Calculated properties

amorphous 2:1:3 indium-gallium-zinc oxide, O atom (bonded to 1 In, 1 Ga and 1 Zn at 1.87 to 2.06 Å), melt-quench model no. 4, without defects
functional: r²SCAN with semicore states
remark: such values missed their lab check; a learned potential made the glass
NQCC C_Q for ¹⁷O: 6.15 MHz

In-Ga-O in the amorphous phase (In:Ga at. ratio 1:5), O atom (bonded to 1 In and 2 Ga; 2.76 Å from the defect) at an O vacancy (charge 0; the missing O was bonded to 3 Ga; nearest metals Ga at 1.5 Å, Ga at 1.6 Å, Ga at 2.3 Å, In at 3.5 Å and Ga at 3.7 Å)
functional: r²SCAN
remark: such values missed their lab check; a learned potential made the glass
NQCC C_Q for ¹⁷O: 5.24 MHz
ηQ: 0.63

amorphous 4:1:1 indium-gallium-zinc oxide, O atom (bonded to 2 In and 1 Zn; 3.72 Å from the defect) at an O vacancy holding one H (charge +1; as H on metal; the missing O was bonded to 4 In; nearest metals In at 2.1 Å, In at 2.3 Å, In at 2.5 Å, In at 2.6 Å and Ga at 3.3 Å)
functional: r²SCAN
remark: such values missed their lab check; a learned potential made the glass
NQCC C_Q for ¹⁷O: 3.75 MHz
ηQ: 0.42

amorphous In-Ga-Zn oxide (In:Ga:Zn = 3:1:1), O atom (bonded to 1 In and 2 Ga; 2.60 Å from the defect) at an O vacancy with one H 2.8 Å away (charge -1; as H on metal; the missing O was bonded to 3 In and 1 Ga; the metals nearest to the vacant site are Ga at 1.4 Å, In at 2.0 Å, In at 2.5 Å, In at 3.6 Å and Ga at 3.9 Å)
functional: LAK on r²SCAN geometries
remark: such values missed their lab check; a learned potential made the glass; metals trap two of the electrons, and in HSE06 such forms are almost never as stable as charge +1
NQCC C_Q for ¹⁷O: 5.76 MHz

amorphous 1:3:6 indium-gallium-zinc oxide, O atom (bonded to 2 In and 2 Zn; 3.22 Å from the defect) at interstitial H (charge +1; as a hydroxyl; nearest metals Zn at 2.4 Å, Zn at 2.4 Å, Zn at 2.5 Å, Ga at 2.6 Å and Zn at 2.6 Å)
functional: r²SCAN
remark: such values missed their lab check; a learned potential made the glass
NQCC C_Q for ¹⁷O: -3.10 MHz
ηQ: 0.82

Ga-Zn-O in the amorphous phase (Ga:Zn at. ratio 1:5), O atom (bonded to 2 Ga and 1 Zn; to 2 Ga and 2 Zn without the defect; 2.68 Å from the defect) at an O vacancy holding one H (charge +1; as H on metal; the missing O was bonded to 1 Ga and 2 Zn; nearest metals Zn at 1.7 Å, Zn at 1.8 Å, Ga at 2.9 Å, Zn at 3.0 Å and Zn at 3.5 Å)
functional: HSE06 on r²SCAN geometries
remark: such values missed their lab check; a learned potential made the glass
NQCC C_Q for ¹⁷O: 4.59 MHz

amorphous Ga-Zn oxide (Ga:Zn = 1:2), O atom (bonded to 2 Ga and 1 Zn at 1.83 to 1.95 Å), defect-free, quenched sample 7
functional: r²SCAN with semicore states
remark: such values missed their lab check; a learned potential made the glass
NQCC C_Q for ¹⁷O: 4.16 MHz

amorphous 1:1:4 indium-gallium-zinc oxide, O atom (bonded to 2 In and 2 Zn; 2.62 Å from the defect) at an O vacancy holding one H (charge -1; as H on metal; the missing O was bonded to 1 In and 2 Zn; nearest metals Zn at 1.6 Å, Zn at 1.8 Å, In at 1.8 Å, In at 2.8 Å and Zn at 2.8 Å)
functional: r²SCAN
remark: such values missed their lab check; a learned potential made the glass; metals trap two of the electrons, and in HSE06 such forms are almost never as stable as charge +1
NQCC C_Q for ¹⁷O: -2.21 MHz
ηQ: 0.82

amorphous 1:2:1 indium-gallium-zinc oxide, O atom (bonded to 1 In, 1 Ga and 1 Zn; 3.24 Å from the defect) at an O vacancy (charge 0; the missing O was bonded to 1 In and 2 Ga; nearest metals Ga at 1.6 Å, In at 1.9 Å, Ga at 2.4 Å, Zn at 2.8 Å and In at 3.6 Å)
functional: r²SCAN
remark: such values missed their lab check; a learned potential made the glass
NQCC C_Q for ¹⁷O: 6.44 MHz
ηQ: 0.45

amorphous In2O3, O atom (bonded to 3 In; 2.70 Å from the defect) at interstitial H (charge -1; as H on metal; nearest metals In at 1.9 Å, In at 2.8 Å, In at 2.8 Å, In at 3.1 Å and In at 3.5 Å)
functional: LAK on r²SCAN geometries
remark: such values missed their lab check; a learned potential made the glass; usually not the lowest form at this charge
NQCC C_Q for ¹⁷O: 5.22 MHz

a-InGaZnO4 model prepared by cooling at 270 K/ps, O atom (bonded to 3 Ga and 1 Zn; 3.04 Å from the defect) at an O vacancy with one H 3.5 Å away (charge -1; as H on metal; the missing O was bonded to 1 In and 3 Zn; the metals nearest to the vacant site are In at 1.6 Å, In at 1.8 Å, Zn at 2.0 Å, Zn at 3.6 Å and In at 3.9 Å)
functional: LAK on r²SCAN geometries
remark: such values missed their lab check; a learned potential made the glass; metals trap two of the electrons, and in HSE06 such forms are almost never as stable as charge +1; includes a lasting rearrangement of the glass
NQCC C_Q for ¹⁷O: -3.25 MHz

In-Ga-O in the amorphous phase (In:Ga at. ratio 3:1), O atom (bonded to 2 In and 1 Ga at 1.80 to 2.34 Å), melt-quench model no. 5, without defects
functional: LAK on r²SCAN geometries
remark: such values missed their lab check; a learned potential made the glass; the sign means little, as η is near 1
NQCC C_Q for ¹⁷O: 3.23 MHz